First-principles data

A defect pair of S on the O site and a vacancy on the O sublattice in monoclinic HfO2 (lowest-energy configuration for each charge state) was studied in DD-r2SCAN (remark: not checked against measurements), where its relaxation volume (charge 0) equals 1.8 Å³, its slope of the formation energy with tensile biaxial strain in the (001) plane (charge 0) equals -250 meV/% and its slope of the formation energy with tensile strain under uniaxial stress along [100] (charge 0) equals -16 meV/%. Within r2SCAN meta-GGA, a defect pair of B on the Ga site and Mn on the Ga site in wurtzite GaN in P6_3mc (lowest-energy configuration for each charge state) (remark: not checked against measurements) is found to have a relaxation volume (charge +1, Fermi level at the valence band top) of -13.4 Å³, a relaxation volume (charge +1, Fermi level at the conduction band bottom) of -7.7 Å³, a slope of the formation energy with tensile biaxial strain in the (001) plane (charge +1, Fermi level at the valence band top) of 184 meV/%, a slope of the formation energy with tensile strain under uniaxial stress along [100] (charge +1, Fermi level at the valence band top, minimum over orientations) of 17 meV/% and a slope of the formation energy with tensile strain under uniaxial stress along [100] (charge +1, Fermi level at the valence band top, maximum over orientations) of 94 meV/%. Mn at an interstitial site in cubic BN in F-43m (minimum-energy geometry along the jump path) was studied in GGA-PBEsol (remark: a rival form or path lies close; not checked against measurements), where its relaxation volume (charge +2, Fermi level at the valence band top) equals 14.9 Å³ and its relaxation volume (charge +2, Fermi level at the conduction band bottom) equals 15.8 Å³. Within DD-r2SCAN, a defect pair of F on the O site and P on the Si site in tetragonal ZrSiO4 in I4_1/amd (lowest-energy configuration for each charge state) (remark: the pair may not be bound; not checked against measurements) is found to have a relaxation volume (charge +2, Fermi level at the valence band top) of 1.2 Å³, a relaxation volume (charge +2, Fermi level at the conduction band bottom) of 9.8 Å³, a slope of the formation energy with tensile biaxial strain in the (001) plane (charge +2, Fermi level at the valence band top) of -45 meV/%, a slope of the formation energy with tensile strain under uniaxial stress along [100] (charge +2, Fermi level at the valence band top, minimum over orientations) of -48 meV/% and a slope of the formation energy with tensile strain under uniaxial stress along [100] (charge +2, Fermi level at the valence band top, maximum over orientations) of 5 meV/%. Within r2SCAN meta-GGA, a defect pair of Hf on the Si site and Hf on the Si site in β-Si3N4 in P6_3/m (lowest-energy configuration for each charge state) (remark: not checked against measurements) is found to have a relaxation volume (charge -2, Fermi level at the valence band top) of 24.4 Å³, a relaxation volume (charge -2, Fermi level at the conduction band bottom) of 19.7 Å³, a slope of the formation energy with tensile biaxial strain in the (001) plane (charge -2, Fermi level at the valence band top) of -468 meV/%, a slope of the formation energy with tensile strain under uniaxial stress along [100] (charge -2, Fermi level at the valence band top, minimum over orientations) of -196 meV/% and a slope of the formation energy with tensile strain under uniaxial stress along [100] (charge -2, Fermi level at the valence band top, maximum over orientations) of -42 meV/%. Within DD-r2SCAN, a defect pair of Al on the Si site and F on the O site in tetragonal HfSiO4 in I4_1/amd (lowest-energy configuration for each charge state) (remark: not checked against measurements) is found to have a relaxation volume (charge 0) of 4.1 Å³, a slope of the formation energy with tensile biaxial strain in the (001) plane (charge 0) of -32 meV/%, a slope of the formation energy with tensile strain under uniaxial stress along [100] (charge 0, minimum over orientations) of -43 meV/% and a slope of the formation energy with tensile strain under uniaxial stress along [100] (charge 0, maximum over orientations) of 13 meV/%. Within r2SCAN meta-GGA, La on Zr's site next to a vacancy of O in monoclinic ZrO2 in P21/c (in its lowest form at each charge) (remark: not checked against measurements) is found to have a relaxation volume (charge +1, Fermi level at the valence band top) of 7.4 Å³, a relaxation volume (charge +1, Fermi level at the conduction band bottom) of 7.6 Å³, a slope of the formation energy with tensile biaxial strain in the (001) plane (charge +1, Fermi level at the valence band top) of -102 meV/% and a slope of the formation energy with tensile strain under uniaxial stress along [100] (charge +1, Fermi level at the valence band top) of 1 meV/%. B trapped at a vacancy of N in Ti2N in P42/mnm (B next to 6 Ti) was studied in r2SCAN meta-GGA (remark: rough, from a coarse k-mesh), where its relaxation volume equals 5.9 Å³. Within r2SCAN meta-GGA, a defect pair of F on the C site and Ga on the Si site in 4H-SiC (lowest-energy configuration for each charge state) (remark: not checked against measurements) is found to have a relaxation volume (charge 0) of 8.5 Å³, a slope of the formation energy with tensile biaxial strain in the (001) plane (charge 0) of -72 meV/%, a slope of the formation energy with tensile strain under uniaxial stress along [100] (charge 0, minimum over orientations) of -68 meV/% and a slope of the formation energy with tensile strain under uniaxial stress along [100] (charge 0, maximum over orientations) of 51 meV/%. A zinc divacancy in zinc-blende ZnTe (lowest-energy configuration for each charge state) was studied in r2SCAN meta-GGA (remark: the pair may not be bound; not checked against measurements), where its relaxation volume (charge -4, Fermi level at the valence band top) equals -26.4 Å³, its relaxation volume (charge -4, Fermi level at the conduction band bottom) equals -91.1 Å³, its slope of the formation energy with tensile biaxial strain in the (001) plane (charge -4, Fermi level at the valence band top, minimum over orientations) equals 70 meV/%, its slope of the formation energy with tensile biaxial strain in the (001) plane (charge -4, Fermi level at the valence band top, maximum over orientations) equals 85 meV/%, its slope of the formation energy with tensile strain under uniaxial stress along [110] (charge -4, Fermi level at the valence band top, minimum over orientations) equals 35 meV/% and its slope of the formation energy with tensile strain under uniaxial stress along [110] (charge -4, Fermi level at the valence band top, maximum over orientations) equals 48 meV/%. Within r2SCAN meta-GGA, a defect pair of Ge on the Y site and Si on the Y site in cubic Y2O3 (lowest-energy configuration for each charge state) (remark: not checked against measurements) is found to have a relaxation volume (charge 0) of -9.0 Å³, a slope of the formation energy with tensile biaxial strain in the (001) plane (charge 0, minimum over orientations) of 34 meV/%, a slope of the formation energy with tensile biaxial strain in the (001) plane (charge 0, maximum over orientations) of 114 meV/%, a slope of the formation energy with tensile strain under uniaxial stress along [110] (charge 0, minimum over orientations) of 2 meV/% and a slope of the formation energy with tensile strain under uniaxial stress along [110] (charge 0, maximum over orientations) of 70 meV/%. A defect pair of Zn on a lattice site and Fe at an interstitial site in diamond cubic Si (lowest-energy configuration for each charge state) was studied in r2SCAN meta-GGA, where its relaxation volume (charge -1, Fermi level at the valence band top) equals 3.2 Å³, its relaxation volume (charge -1, Fermi level at the conduction band bottom) equals 6.0 Å³, its slope of the formation energy with tensile biaxial strain in the (001) plane (charge -1, Fermi level at the valence band top) equals -24 meV/%, its slope of the formation energy with tensile strain under uniaxial stress along [110] (charge -1, Fermi level at the valence band top, minimum over orientations) equals -18 meV/% and its slope of the formation energy with tensile strain under uniaxial stress along [110] (charge -1, Fermi level at the valence band top, maximum over orientations) equals -5 meV/%. Sn on the Zn site in sphalerite (ZnS) (lowest-energy configuration for each charge state) was studied in DD-r2SCAN (remark: not checked against measurements), where its relaxation volume (charge +1, Fermi level at the valence band top) equals 18.8 Å³, its relaxation volume (charge +1, Fermi level at the conduction band bottom) equals 28.7 Å³, its slope of the formation energy with tensile biaxial strain in the (001) plane (charge +1, Fermi level at the valence band top) equals -75 meV/% and its slope of the formation energy with tensile strain under uniaxial stress along [110] (charge +1, Fermi level at the valence band top) equals -38 meV/%. Ni on the Zr site in B1 ZrN was studied in RPBE (remark: not checked against measurements), where its relaxation volume equals -0.4 Å³, its slope of the formation energy with tensile biaxial strain in the (001) plane equals 10 meV/% and its slope of the formation energy with tensile strain under uniaxial stress along [100] equals 4 meV/%. A defect pair of Cd on the Ga site and O on the P site in zinc-blende GaP (lowest-energy configuration for each charge state) was studied in DD-r2SCAN (remark: not checked against measurements), where its relaxation volume (charge 0) equals -8.6 Å³, its slope of the formation energy with tensile biaxial strain in the (001) plane (charge 0) equals 56 meV/%, its slope of the formation energy with tensile strain under uniaxial stress along [110] (charge 0, minimum over orientations) equals 18 meV/% and its slope of the formation energy with tensile strain under uniaxial stress along [110] (charge 0, maximum over orientations) equals 36 meV/%. Interstitial Br in cubic BAs in F-43m (in the lowest form on its migration path) was studied in HSE06 hybrid DFT (remark: not checked against measurements), where its relaxation volume (charge +1, Fermi level at the valence band top) equals 28.5 Å³ and its relaxation volume (charge +1, Fermi level at the conduction band bottom) equals 27.4 Å³.